First-principles data

At the LAK on r²SCAN geometries level, an O atom (bonded to 1 In and 3 Zn; to 2 In and 3 Zn without the defect; 3.66 Å from the defect) at an O vacancy (charge +2; the missing O was bonded to 1 In, 1 Ga and 1 Zn; nearest metals Ga at 2.0 Å, Zn at 2.1 Å, In at 2.3 Å, Ga at 2.6 Å and Ga at 3.3 Å) in amorphous InGaZnO4 of low density (5.53 g/cm³) (remark: such values missed their lab check; a learned potential made the glass; includes a lasting rearrangement of the glass) shows a quadrupole coupling C_Q of ¹⁷O of -3.68 MHz.

According to ωB97M-V//ωB97X-D3(BJ), the gas-phase dissociative electron attachment e⁻ + InMe2(OAc) → InMe(OAc) + CH3⁻ (remark: not checked against measurements) has a thermochemical threshold energy at 0 K of 2.76 eV.

At the harmonic transition-state theory on optB88-vdW//rev-vdW-DF2 level, Al(CH₃)₂I* → Al(CH₃)I* + CH₃* on Al-terminated γ-TiAl(110) (remark: the same calculation in rev-vdW-DF2 missed its lab check on barriers; a reactant or product has no intact minimum) shows a log10 of the backward rate constant in s⁻¹ (300 °C, per site at unit coverages) of 11.3.

At the HISS level, interstitial H next to interstitial O in β-Si3N4 (P63/m) (net spin 1 μB at charge 0 and 0 μB at charge -1, in a metastable form at charge 0) (remark: one charge is never the lowest (negative U); this method missed its lab check) shows a transition level above valence band (0/-1) of 1.55 eV and a transition level below conduction band (0/-1) of 5.07 eV.

At the PBEsol on r²SCAN+rVV10 geometries level, La substituting for Hf paired with an O vacancy at the 180° domain wall on (010) in polar orthorhombic (Pca2₁) HfO₂ (opposite sign of tetragonal distortion in the two domains, no polar-layer offset, local Pbca structure, defect of charge +1 at fractional coordinates (0, 0, 0) and (0.25, -0.25, 0.25) of the paraelectric parent, 3-coordinated oxygen site, wall area 53 Å² per defect) (remark: not checked against measurements; the defect's form is only metastable; uncorrected for its images' field, which can attract the wall) shows a size of its energy difference between the two domains of 0.286 eV.

At the LC-ωPBE-D3(BJ)/SMD//B3LYP-D4 level, the aqueous cleavage of the Si-O bond of Si(CH3)-O at a corner of the cage Si4O6, whose other corners bear H (a cluster model of a low-k organosilicate) by F⁻ (3 further explicit waters, etchant at 1 mol/L, associative path) (remark: this method missed its lab check) shows a Gibbs energy of the reactant complex relative to the separated reactants (25 °C) of 42.2 kJ/mol, a Gibbs energy of the first transition state relative to the separated reactants (Si-F forms, 25 °C) of 48.5 kJ/mol, a Gibbs energy of the intermediate relative to the separated reactants (adduct, 25 °C) of 31.6 kJ/mol, a Gibbs energy of the second transition state relative to the separated reactants (Si-O breaks, 25 °C) of 45.2 kJ/mol and a Gibbs energy of the product complex relative to the separated reactants (25 °C) of -17.4 kJ/mol.

According to r²SCAN+rVV10//rev-vdW-DF2, the reaction C2H2* → 2 CH* on Si-terminated tetragonal MoSi2(112) precovered with 7.3 Si per nm² (surface cell area 1.24 nm²) (remark: the same calculation in rev-vdW-DF2 missed its lab check on clean surfaces' barriers; the barrier may be too high, as the path starts above the reactants' lowest state; the surface itself rearranges; counts from the reactant's rearranged layer; the top may be too high, as its layer is in a higher form than the reactant's; the search may have missed a lower arrangement of the layer) has a reverse activation barrier from the separately adsorbed products of 1.78 eV, an energy of the transition state relative to the gas-phase reactant of -0.76 eV and an energy of the transition state less that on the clean surface, both relative to the gas of 0.63 eV.

According to r²SCAN-D4//ωB97X-D3(BJ), gaseous SiMe(CF3) (name: methyl(trifluoromethyl)silicon) (remark: not checked against measurements) has a vertical ionization energy of 9.06 eV, an adiabatic ionization energy of 8.57 eV, a vertical electron affinity of 1.37 eV and an anion vertical detachment energy of 1.68 eV.

At the rev-vdW-DF2 level, SiHMe3 adsorbed on bare RuAl(110) (associative (non-dissociative) adsorption at 1.00 nm⁻²) (remark: the same calculation in r2SCAN+rVV10 missed its lab check; at best metastable, as a reacted form is lower in r2SCAN+rVV10) shows an adsorption energy (negative if bound) of -0.57 eV.

At the optB88-vdW//r²SCAN+rVV10 level, the reaction O-H* + Ru(acac)2(CO)2 → O-Ru(acac)(CO)2* + Hacac (Ru(acac)2(CO)2 = bis(acetylacetonato)dicarbonylruthenium) on amorphous Ta₂O₅ with 4.7 OH per 100 Å² of surface (1.27 nm² supercell) (remark: not checked against measurements; one patch of a glass that a learned potential made; the slab has a lower form) shows a reaction energy (from the separated reactants to the adsorbed products) of -0.77 eV, a reaction energy (from the separated reactants to the separated products) of -0.52 eV and a desorption energy of the gaseous product of 0.25 eV.

At the r²SCAN level, a Zn atom (bonded to 3 O; to 5 O without the defect; 2.44 Å from the defect) at interstitial H (charge -1; as a hydroxyl; nearest metals Zn at 2.3 Å, Zn at 2.4 Å, Zn at 2.5 Å, Zn at 2.7 Å and Zn at 2.9 Å) in amorphous indium zinc oxide with an atomic In:Zn ratio of 1:3 (remark: not checked against measurements; a learned potential made the glass; it may ionize in a larger cell; metals trap two of the electrons, and in HSE06 such forms are almost never as stable as charge +1; includes a lasting rearrangement of the glass; without the cell's charged background, about 0.2 eV higher per unit of positive charge; with the core hole its sign may differ) shows an initial-state Zn 1s binding-energy shift (relative to its element's mean in the defect-free film) of 0.43 eV and an initial-state Zn 1s binding-energy shift (relative to the same atom without the defect) of 0.81 eV.

According to r²SCAN+rVV10//rev-vdW-DF2, CH₂CC adspecies on the Al termination of Al₃Ti(110) (remark: the same calculation in rev-vdW-DF2 missed its lab check) has a formation energy (against CH4(g) and H2(g)) of 4.43 eV.

According to PBEsol + Landauer transport, the B20 CoSi(001) / 7.8 O atoms per nm² / B20 CoSi(001) junction (listed from the bottom up, close-packed rows parallel) (remark: the same calculation in r2SCAN missed its lab check on sharp joins of pure metals; an idealized interface; sensitive to the cell, as the crystal has few channels; its magnetic state is unsure; a lower structure may exist) has a specific resistance of 30.9 fΩ m², a mean electron reflection probability of 69.8 % and a Landauer conductance per area of 0.02260 ×10¹⁵ S/m².

At the PBE0-D3(BJ)//ωB97X-D3(BJ) level, the gas-phase dissociative ionization e⁻ + IrHCl → IrCl⁺ + H + 2 e⁻ (remark: not checked against measurements) shows a thermochemical threshold energy at 0 K of 11.82 eV.

According to HSE06 on r²SCAN+rVV10 geometries, a freestanding Hf₀.₅Zr₀.₅O₂ membrane with (100) faces and 6 cation layers, derived from the monoclinic P21/c polymorph (Hf and Zr on alternating planes, each surface covered with 2 HCl per 27 Å² cell) (remark: not checked against measurements; sensitive to the arrangement of H; the k-mesh can miss a band edge) has an electron affinity (from the bulk band edge, mean of both faces) of 4.04 eV.

According to ωB97X-D3(BJ), gaseous LaH(OMe)2⁺ (doublet, rearranged, cation of: hydridodimethoxolanthanum) has a shortest La-H distance of 3.207 Å and a shortest La-O distance of 2.074 Å.